According to r2SCAN, La2Pt4GaSb3 in P-4m2, #115 has a perceptual lightness L* of 74, a colour parameter a* of 0.00, a CIE b* of 3 and a CIE 1976 a,b chroma of 3.